Calculated properties

Q: What does DFT (PBEsol) give for rhombohedral Ti2PtNiGe2 [R3m, #160] (+2% strain along the [0001] axis, no transverse cell relaxation) (remark: doubtful)?
A: The ⟨ε∞⟩ is 21.32 and the polarization-averaged long-wavelength refractive index is 4.618.

Task: estimate the r²SCAN+D3(BJ)-ATM result for triclinic CdInAlSe3Te [P1, #1].
Answer: ⟨ε∞⟩ 6.539 and polarization-averaged long-wavelength refractive index 2.557

Q: What does DFT (PBEsol) give for monoclinic Ag2Zn2TeO6 [C2/m, #12] (remark: doubtful)?
A: The ⟨ε∞⟩ is 4.553 and the polarization-averaged long-wavelength refractive index is 2.134.

Q: What does DFT (PBEsol) give for cubic Cu3As [Pm-3m, #221] (remark: doubtful)?
A: The ⟨ε∞⟩ is 8.471 and the polarization-averaged long-wavelength refractive index is 2.910.

Task: estimate the DFT (r2SCAN) result for trigonal ZrTi2Ni3Si3 [P3m1, #156] ((0001) biaxial strain, ε = +1.5%) (remark: doubtful).
Answer: ⟨ε∞⟩ 19.35 and polarization-averaged long-wavelength refractive index 4.399

Q: What does DFT (PBEsol) give for cubic ScRhZn4 [F-43m, #216] (+1.2% [001] uniaxial strain) (remark: doubtful)?
A: The ⟨ε∞⟩ is 29.32 and the polarization-averaged long-wavelength refractive index is 5.415.

Task: estimate the r²SCAN+D3(BJ)-ATM result for CdMgSSe [Cm].
Answer: ⟨ε∞⟩ 4.852 and polarization-averaged long-wavelength refractive index 2.203

Q: What does DFT (PBEsol) give for wurtzite CdS [P63mc] (-1% uniaxial strain along [0001]) (remark: doubtful)?
A: The ⟨ε∞⟩ is 6.249 and the polarization-averaged long-wavelength refractive index is 2.500.
In experiments on unstrained CdS (P63mc), the electronic permittivity is 5.26. In experiments on unstrained CdS (wurtzite, P63mc), the refractive index is 2.506 (at 589 nm, 293 K).